First-principles data

Sr2PdAuIn4 (Amm2, #38) was studied in r2SCAN, where its bandwidth of hyperbolic dispersion equals 0.00 eV and its mean imaginary part of the interband dielectric function from 800 to 2500 nm equals 33.
Mg3Rh2AuIn3 (P-62m, #189) was studied in r2SCAN, where its formation energy per atom equals -0.44 eV/atom.